DFT results

Crystal, Space group, Theory, Net magnetic moment [μB/atom]
tetragonal NaAlTe2, No. 140, DFT (PBE), 0.00